Simulation summary

We ran scalar-relativistic CCSD(T) on an isolated pair of neutral Cl and Ge atoms (lowest electronic state found, relative to the separate atoms) (remark: not checked against measurements) and found that its interatomic potential at 0.9 Å is 133.0 eV, its interatomic potential at 1 Å is 87.72 eV, its interatomic potential at 1.1 Å is 57.42 eV, its interatomic potential at 1.2 Å is 36.56 eV, its interatomic potential at 1.3 Å is 22.27 eV and its interatomic potential at 1.4 Å is 12.65 eV.

When HfCl4 on the Hf/N-terminated (100) surface of HfN is calculated with rev-vdW-DF2 (remark: this method missed its lab check on binding energies; the program warned about an electronic state), the free energy of adsorption with harmonic vibrational contributions at 200 °C and 10 Pa is -2.92 eV, the free energy of adsorption with harmonic vibrational contributions at 300 °C and 10 Pa is -2.64 eV and the free energy of adsorption with harmonic vibrational contributions at 400 °C and 10 Pa is -2.36 eV.

When an ordered monolayer of the thiol C12H26S (R-SH → RS* + ½ H2, R = dodecyl) on bare Rh(111) (4.02 molecules per nm², 1 per cell) is calculated with optB88-vdW on rev-vdW-DF2 geometries (remark: not checked against measurements), the average reaction energy per adsorbate (uncoated surface and gas as reference, negative = favourable) is -3.31 eV.

When the gas-phase reaction WO2(NEtMe)2 → WO2(NEtMe) + NEtMe is calculated with a collision-limit estimate on r2SCAN-D4//PBE0-D3(BJ) (remark: not checked against measurements), the upper limit of log10 k∞ (k∞ in s⁻¹) at 200 °C is -18.1, the upper limit of log10 k∞ (k∞ in s⁻¹) at 300 °C is -11.4 and the upper limit of log10 k∞ (k∞ in s⁻¹) at 400 °C is -6.7.

We ran HSE06 on Al on Ga's site with added F near the interface of amorphous SiO2 on amorphous InGaZnO4 (model 2) (6.4 Å into the amorphous InGaZnO4 from interface 1) (remark: one site in one model; a metastable level; the glass itself may hold the carrier; the passivant doesn't stay bonded at the defect; includes a wider rearrangement of the stack; its depth differs with its charge; this method missed its lab check) and found that its Et − Ev (+1/0), a-InGaZnO4 is 1.87 eV.

When H diffusion from a deeper to a shallower site at Ni/Si-terminated NiSi(111) (axes b < a < c, 1.3 H atoms/nm², from its most stable site up to 2.15 Å deep to that on the surface, no tunneling) is calculated with r2SCAN+rVV10 + harmonic transition-state theory on rescaled rev-vdW-DF2 geometries and vibrations (remark: not checked against measurements; a lower route may have been missed; almost no barrier, so only a formal rate), the log₁₀(k/s⁻¹) at 200 °C is 13.0, the log₁₀(k/s⁻¹) at 300 °C is 13.1 and the log₁₀(k/s⁻¹) at 400 °C is 13.1.

When the reaction Zn(CH3)2(g) → ZnCH3* + CH3* (dissociative adsorption; ZnCH3 goes to the P atom and CH3 to the In atom) at two top atoms that surface each other across a trough (bare In and bare P) on clean InP(110) surface (1.47 nm² supercell) is calculated with ωB97M-V//r2SCAN+rVV10 (remark: not checked against measurements), the adsorption energy of the reactant before it reacts (negative values mean binding) is -0.96 eV and the ΔE_rxn from the separated reactants to the product is -0.86 eV.

We ran r2SCAN+rVV10 on rescaled PBEsol geometries on the close-packed B-type step (triangular microfacet) on the (111) surface of CoSi2 (CaF2-type, no reconstruction, vicinal (553) with 14.1 Å wide terraces ending in a complete Si-Co-Si trilayer, step one trilayer high, 2nd-lowest-energy edge (PBEsol, mid-range μ), minimum edge CN = 4 on Si, +1 Si per period vs. bulk plus terraces) (remark: rough, as it depends on the slab's thickness; such dipoles came out smaller than the few measured ones) and found that its step dipole moment per repeat unit (positive when it reduces the work function) is 0.012 D.

When the reaction SiHCl* → SiH* + Cl* on Si-terminated NiSi2(111) is calculated with harmonic transition-state theory on RPBE//rev-vdW-DF2, the log10 k_fwd (s⁻¹) at 200 °C is 8.6, the log10 k_fwd (s⁻¹) at 300 °C is 9.3, the log10 k_fwd (s⁻¹) at 400 °C is 9.8 and the 300 °C reverse rate constant per site at unit coverages, log10(k/s⁻¹) is 7.3.

When an O atom (bonded to 1 In, 1 Ga and 2 Zn; 3.20 Å from the defect) at interstitial H (charge -1; as H on metal; nearest metals Ga at 1.6 Å, In at 2.9 Å, Zn at 2.9 Å, In at 3.1 Å and Zn at 3.1 Å) in low-density amorphous InGaZnO4 (4.75 g/cm³) is calculated with LAK on r2SCAN geometries (remark: such values missed their lab check; a learned potential made the glass; the structure isn't a minimum in HSE06; usually not the lowest form at this charge; includes a lasting rearrangement of the glass), the ¹⁷O C_Q is -2.65 MHz.

We ran r2SCAN+rVV10 on a C atom (bonded to H and 2 C; one of 3 alike) of intact adsorbed pyridine on adsorbate-free Al (111) facet (at a coverage of 0.91/nm²) and found that its bond length d(C-H) is 1.08 angstrom, its minimum bond distance r_min(C–C) is 1.38 angstrom, its maximum bond distance r_max(C–C) is 1.39 angstrom and its height z (z = 0 at the top heavy atom of the adsorbate-free surface) is 4.5 angstrom.

When the etch step (*Si)Ge(OH)3 + HF(g) + H2O(g) → *SiH + GeF(OH)3(g) + H2O(g) (HF breaking the last Ge-Si back bond, with H2O as the proton's relay) on Si(111) with one H bonded to every outermost Si atom (1.15 nm² supercell) is calculated with transition-state theory on ωB97M-V//r2SCAN+rVV10 (remark: r2SCAN+rVV10 missed its lab check on barriers), the log10(k/s⁻¹) from the adsorbed state at 25 °C is -29.9, the log10(k/s⁻¹) from the adsorbed state at 250 °C is -12.1 and the log10(k/s⁻¹) from the adsorbed state at 600 °C is -2.6.

We ran harmonic transition-state theory on RPBE//rev-vdW-DF2 on the decomposition of SiCl3CH3* to CH3* + SiCl3* on the Si-terminated (10-11) facet of hexagonal-phase MoSi2 (remark: the reactant is unbound in this method, so this means little) and found that its log10 k_fwd (s⁻¹) at 200 °C is -10.9, its log10 k_fwd (s⁻¹) at 300 °C is -6.7 and its log10 k_fwd (s⁻¹) at 400 °C is -3.7.

When the elementary step cyclo[C(CH2CH3)CH2CH2CH2CH2CH2]* → cyclo[C(CH2CH3)CH2CH2CH2CH2CH]* + H* on the Ru(10-11) surface is calculated with rev-vdW-DF2, the transition-state C–H bond length for the bond being broken is 1.39 angstrom, the absolute value of the transition-state imaginary frequency, frozen slab is 497 1/cm, the net adsorbate charge at the transition state from Bader analysis is -0.12 e and the ZPE correction to the forward barrier is -0.11 eV.

We ran rev-vdW-DF2 on NBN adsorbed on Ir(111) (remark: this method missed its lab check) and found that its formation energy relative to NH3(g), BH3(g) and H2(g) is 0.41 eV.

When the Be–C complex (Be_Ga–C_O) in beta-Ga2O3 (C2/m) (q = +3, 6-coordinate Ga and 4-coordinate O sites, point group C1 (approximately Cs)) is calculated with RPBE at r2SCAN's lattice, the ⟨d(C–O)⟩ over 2 O neighbors of the defect C is 1.295 angstrom and the length of the shortest Be–O bond at the defect center is 1.567 angstrom.

We ran PBEsol ΔSCF on r2SCAN+rVV10 geometries on a Cl atom (no bond to the surface; accepting 2 H bonds from N, accepting an H bond from O) of reacted HCl (split into Cl (with no bond to the surface) and H (on N)) on amorphous Si2N2O with 1.7 NH2, 3.4 OH and 3.4 NH per nm² (at a coverage of 0.85/nm²) (remark: its lab check passed, but had no case like this; one small patch, and a learned potential made the glass; the surface is metastable, as it has a lower form; other products may be lower) and found that its Cl 2p3/2 core-electron binding energy (CEBE) from the adsorbate-free substrate's vacuum level on a scale anchored to one measured line is 202.08 eV.

When the Sn–H complex (Sn_Ge–H_i) in diamond-cubic Ge (spin magnetic moments of 1 and 0 μB in charge states 0 and -1, respectively) is calculated with r²SCAN (remark: one charge is never the lowest (negative U); such values missed their lab check), the energy released on relaxing charge state 0 from the equilibrium geometry of charge state -1 to its own is 0.07 eV, the Huang–Rhys factor S for relaxation in charge state 0 from the geometry of charge state -1 is 5.8, the effective harmonic phonon energy of the q = 0 potential energy curve in the 0/-1 configuration coordinate diagram is 12 meV, the energy released on relaxing charge state -1 from the equilibrium geometry of charge state 0 to its own is 0.08 eV, the Huang–Rhys factor S for relaxation in charge state -1 from the geometry of charge state 0 is 6.6 and the effective harmonic phonon energy of the q = -1 potential energy curve in the 0/-1 configuration coordinate diagram is 13 meV.

We ran LAK on r2SCAN geometries on an In atom (neighbours O at 2.08, 2.09, 2.16 and 2.22 Å; nearest metal Ga at 2.95 Å; 2.04 Å from the defect) with the most spin in its sphere at an O vacancy (charge +1; the missing O was bonded to 3 In; nearest metals In at 2.0 Å, In at 2.1 Å, In at 2.5 Å, Zn at 3.4 Å and Ga at 3.5 Å) in amorphous indium gallium zinc oxide with an atomic ratio of In:Ga:Zn = 2:3:1 (remark: not checked against measurements; a learned potential made the glass; the isotropic part lacks core polarization; this form is never the stable one in HSE06) and found that its isotropic hyperfine constant A_iso of ¹¹⁵In is 2592 MHz, its ¹¹⁵In hyperfine coupling tensor principal component (smallest in magnitude) is 2523 MHz, its second-strongest principal hyperfine coupling to the indium-115 nucleus is 2525 MHz and its largest-magnitude principal value of the ¹¹⁵In hyperfine tensor is 2729 MHz.

We ran r2SCAN-D4//ωB97X-D3(BJ) on gaseous Zr(OiPr)2 (name: diisopropoxozirconium) (remark: a ground state's spin is unsure) and found that its singlet–triplet electronic energy gap (ET − ES) is -0.02 eV.

When the band of the wag of NH2 bonded to Al and Hf (mixed with the twist of NH2 bonded to Al and Hf; 2 modes per cell) at the reacting site after the step N-H* + Hf(NEtMe)4 → N-Hf(NEtMe)3* + HNEtMe on AlN(10-10) surface with each top-layer Al capped by one NH2 and each top-layer N by one H (0.9 nm² surface cell) is calculated with rev-vdW-DF2 (remark: not checked against measurements; the product may have lower forms), the infrared intensity per cell for polarization perpendicular to the surface is 55 km/mol.

We ran HSE06-D3(BJ)//r2SCAN+rVV10 on the reaction AlCl3* → Al vacancy + AlCl3(g) at a top Al atom (originally bonded to 3 F and 3 O) on fluorinated α-Al2O3(0001) with 10.2×10¹⁴ F/cm² (rebuilt surface structure, A_cell = 1.37 nm²) (remark: not checked against measurements; a state may be metastable; the starting site has a lower form; the surface has many rebuilt forms, and lower ones may exist) and found that its desorption energy (E_des) of the etch product is 4.47 eV.

When a Ga atom (bonded to 5 O; 2.35 Å from the defect) at interstitial H (charge -1; as a hydroxyl; nearest metals Zn at 2.1 Å, Zn at 2.3 Å, Ga at 2.3 Å, In at 2.7 Å and In at 3.0 Å) in amorphous In-Ga-Zn oxide (In:Ga:Zn = 2:1:1) is calculated with HSE06 on r2SCAN geometries (remark: such values missed their lab check; a learned potential made the glass; it may ionize in a larger cell; metals trap two of the electrons, and in HSE06 such forms are almost never as stable as charge +1; the sign means little, as η is near 1), the ⁷¹Ga QCC (C_Q) is -10.7 MHz.

We ran transition-state theory on rev-vdW-DF2//r2SCAN+rVV10 on H2 adsorbed on amorphous TiO2 with 4.1 OH nm⁻² after the reaction O-H* + MoOF4 → O-MoOF3* + HF (10 Pa gas pressure, 1.46 nm² cell) (remark: not checked against measurements; one patch of a glass that a learned potential made; the reference surface relaxed to a lower form) and found that its log10(θ) at adsorption-desorption equilibrium for the intact molecule, 250 °C, reactions ignored is -8.6.